First-principles data

## IrAl in Pm-3m, freestanding nanowire (growth direction [111], diameter 1.56 nm), 74 atoms per unit cell, composition Al37Ir37, T = 300 K, transport along the wire axis
PBEsol on rescaled r2SCAN geometries results
remark: not checked against measurements; the k-mesh may miscount a channel
ballistic conductance: 9.70 G₀
Sharvin conductance per unit cross section GSh/A: 0.393 ×10¹⁵ S/m²
ballistic conductance per unit area normalised by its bulk value: 1.21
relative conductivity σ/σ_bulk (constant-τ approximation, same τ for both): 0.488

## Hf0.5Zr0.5O2:Al,Y (antipolar Pbca, Al = 6.25% of cations, Y = 6.25% of cations, compensating V_O = 3.12% of O sites), 0 GPa, Hf14Zr14Al2Y2O62 quasirandom supercell, single configuration
r2SCAN+rVV10 results
average AIM (Bader) charge of Al: 2.60 e
average AIM (Bader) charge of Hf: 2.72 e
average AIM (Bader) charge of Zr: 2.68 e
average AIM (Bader) charge of Y: 2.25 e
average AIM (Bader) charge of O: -1.38 e